Calculated properties

We ran HSE06 with spin–orbit coupling on Ba4Au2AsP in P2/m and found that its 600 K conductivity-to-relaxation-time ratio (undoped) is 0.0017 ×10¹⁸ per Ω m s and its 900 K conductivity-to-relaxation-time ratio (undoped) is 0.066 ×10¹⁸ per Ω m s. When CaAl2Te4 in P4/nbm, No. 125 is calculated with r²SCAN with spin–orbit coupling, the undoped electrical conductivity over relaxation time along the a axis at 900 K is 0.00033 ×10¹⁸ per Ω m s and the intrinsic σ/τ along c at 900 K is 0.00051 ×10¹⁸ per Ω m s. When SrGaGeH in P3m1 is calculated with HSE06 with spin–orbit coupling, the undoped electrical conductivity over relaxation time along the a axis at 600 K is 0.00085 ×10¹⁸ per Ω m s, the undoped electrical conductivity over relaxation time along the a axis at 900 K is 0.037 ×10¹⁸ per Ω m s, the intrinsic σ/τ along c at 600 K is 0.00020 ×10¹⁸ per Ω m s and the intrinsic σ/τ along c at 900 K is 0.0092 ×10¹⁸ per Ω m s. We ran HSE06 with spin–orbit coupling on Ag2HgSiSe4 in I-42m and found that its 600 K conductivity-to-relaxation-time ratio (undoped) is 0.00070 ×10¹⁸ per Ω m s and its 900 K conductivity-to-relaxation-time ratio (undoped) is 0.027 ×10¹⁸ per Ω m s. We ran r²SCAN with spin–orbit coupling on Ge3AsP2 in C2/m, No. 12 (remark: The undoped crystal's own electrons and holes change the coefficient by 10 μV/K or more up to 10¹⁹ per cm³ at 900 K, and the second set's often at heavier doping and lower temperature too. Those values hang on the gap, and on giving electrons and holes the same relaxation time. r2SCAN usually makes a gap too narrow. HSE06 gives these bands a gap of 1.07 eV) and found that its intrinsic conductivity normalised by the scattering time τ along the axis of highest σ at 600 K is 0.0085 ×10¹⁸ per Ω m s, its intrinsic conductivity normalised by the scattering time τ along the axis of highest σ at 900 K is 0.18 ×10¹⁸ per Ω m s, its electrical conductivity divided by relaxation time (undoped, second-best conducting axis, 600 K) is 0.0049 ×10¹⁸ per Ω m s, its electrical conductivity divided by relaxation time (undoped, second-best conducting axis, 900 K) is 0.12 ×10¹⁸ per Ω m s, its undoped σ/τ along the least conducting axis at 600 K is 0.0039 ×10¹⁸ per Ω m s and its undoped σ/τ along the least conducting axis at 900 K is 0.071 ×10¹⁸ per Ω m s. When Sr3Ge2N2 in P2_1/m, No. 11 is calculated with r²SCAN with spin–orbit coupling (remark: The undoped crystal's own electrons and holes change the coefficient by 10 μV/K or more up to 10²¹ per cm³ at 300 K, up to 10²¹ at 600 K and up to 10²¹ at 900 K, and the second set's often at heavier doping and lower temperature too. Those values, of which some even have their sign reversed, hang on the overlap, and on giving electrons and holes the same relaxation time. r2SCAN can close a real gap. HSE06 gives these bands no gap), the intrinsic conductivity normalised by the scattering time τ along the axis of highest σ at 300 K is 310 ×10¹⁸ per Ω m s, the intrinsic conductivity normalised by the scattering time τ along the axis of highest σ at 600 K is 310 ×10¹⁸ per Ω m s, the intrinsic conductivity normalised by the scattering time τ along the axis of highest σ at 900 K is 300 ×10¹⁸ per Ω m s, the electrical conductivity divided by relaxation time (undoped, second-best conducting axis, 300 K) is 7.6 ×10¹⁸ per Ω m s, the electrical conductivity divided by relaxation time (undoped, second-best conducting axis, 600 K) is 7.5 ×10¹⁸ per Ω m s and the electrical conductivity divided by relaxation time (undoped, second-best conducting axis, 900 K) is 7.4 ×10¹⁸ per Ω m s. We ran r²SCAN with spin–orbit coupling on ordered BiTe0.5S2.5 in Cmcm, No. 63 (remark: The undoped crystal's own electrons and holes change the coefficient by 10 μV/K or more up to 10¹⁹ per cm³ at 600 K and up to 10²⁰ at 900 K, and the second set's often at heavier doping and lower temperature too. Those values, of which some even have their sign reversed, hang on the gap, and on giving electrons and holes the same relaxation time. r2SCAN usually makes a gap too narrow. HSE06 gives these bands a gap of 0.59 eV) and found that its undoped electrical conductivity over relaxation time along the a axis at 300 K is 0.012 ×10¹⁸ per Ω m s, its undoped electrical conductivity over relaxation time along the a axis at 600 K is 1.3 ×10¹⁸ per Ω m s, its undoped electrical conductivity over relaxation time along the a axis at 900 K is 7.6 ×10¹⁸ per Ω m s, its intrinsic b-axis conductivity normalised by the relaxation time τ at 300 K is 0.00039 ×10¹⁸ per Ω m s, its intrinsic b-axis conductivity normalised by the relaxation time τ at 600 K is 0.038 ×10¹⁸ per Ω m s and its intrinsic b-axis conductivity normalised by the relaxation time τ at 900 K is 0.20 ×10¹⁸ per Ω m s. We ran r²SCAN with spin–orbit coupling on Ba2TiSe3S in Immm, No. 71 (remark: The undoped crystal's own electrons and holes change the coefficient by 10 μV/K or more up to 10²⁰ per cm³ at 300 K, up to 10²⁰ at 600 K and up to 10²¹ at 900 K, and the second set's often at heavier doping and lower temperature too. Those values, of which some even have their sign reversed, hang on the gap, and on giving electrons and holes the same relaxation time. r2SCAN usually makes a gap too narrow. HSE06 gives these bands a gap of 0.36 eV) and found that its 300 K conductivity-to-relaxation-time ratio (undoped) is 2.7 ×10¹⁸ per Ω m s, its 600 K conductivity-to-relaxation-time ratio (undoped) is 6.5 ×10¹⁸ per Ω m s and its 900 K conductivity-to-relaxation-time ratio (undoped) is 10 ×10¹⁸ per Ω m s. We ran r²SCAN with spin–orbit coupling on MgAs4 in P4_12_12, No. 92 (remark: The undoped crystal's own electrons and holes change the coefficient by 10 μV/K or more up to 10¹⁸ per cm³ at 900 K, and the second set's often at heavier doping and lower temperature too. Those values hang on the gap, and on giving electrons and holes the same relaxation time. r2SCAN usually makes a gap too narrow. HSE06 gives these bands a gap of 1.45 eV) and found that its 600 K conductivity-to-relaxation-time ratio (undoped) is 0.00015 ×10¹⁸ per Ω m s and its 900 K conductivity-to-relaxation-time ratio (undoped) is 0.011 ×10¹⁸ per Ω m s. We ran r²SCAN with spin–orbit coupling on pyrite-type ruthenium diselenide (remark: The undoped crystal's own electrons and holes change the coefficient by 10 μV/K or more up to 10¹⁹ per cm³ at 600 K and up to 10²⁰ at 900 K, and the second set's often at heavier doping and lower temperature too. Those values, of which some even have their sign reversed, hang on the gap, and on giving electrons and holes the same relaxation time. r2SCAN usually makes a gap too narrow. HSE06 gives these bands a gap of 1.24 eV) and found that its 300 K conductivity-to-relaxation-time ratio (undoped) is 0.00032 ×10¹⁸ per Ω m s, its 600 K conductivity-to-relaxation-time ratio (undoped) is 0.12 ×10¹⁸ per Ω m s and its 900 K conductivity-to-relaxation-time ratio (undoped) is 0.99 ×10¹⁸ per Ω m s. We ran r²SCAN with spin–orbit coupling on RhSbO4 in I4_1md, No. 109 (remark: The undoped crystal's own electrons and holes change the coefficient by 10 μV/K or more up to 10¹⁸ per cm³ at 600 K and up to 10²⁰ at 900 K, and the second set's often at heavier doping and lower temperature too. Those values, of which some even have their sign reversed, hang on the gap, and on giving electrons and holes the same relaxation time. r2SCAN usually makes a gap too narrow. HSE06 gives these bands a gap of 1.98 eV) and found that its undoped electrical conductivity over relaxation time along the a axis at 600 K is 0.010 ×10¹⁸ per Ω m s, its undoped electrical conductivity over relaxation time along the a axis at 900 K is 0.19 ×10¹⁸ per Ω m s, its intrinsic σ/τ along c at 600 K is 0.0065 ×10¹⁸ per Ω m s and its intrinsic σ/τ along c at 900 K is 0.13 ×10¹⁸ per Ω m s. We ran r²SCAN with spin–orbit coupling on CuCoZrS4 in Imma, No. 74 (remark: The undoped crystal's own electrons and holes change the coefficient by 10 μV/K or more up to 10¹⁸ per cm³ at 300 K, up to 10²⁰ at 600 K and up to 10²⁰ at 900 K, and the second set's often at heavier doping and lower temperature too. Those values, of which some even have their sign reversed, hang on the gap, and on giving electrons and holes the same relaxation time. r2SCAN usually makes a gap too narrow) and found that its 300 K conductivity-to-relaxation-time ratio (undoped) is 0.012 ×10¹⁸ per Ω m s, its 600 K conductivity-to-relaxation-time ratio (undoped) is 0.65 ×10¹⁸ per Ω m s and its 900 K conductivity-to-relaxation-time ratio (undoped) is 3.1 ×10¹⁸ per Ω m s.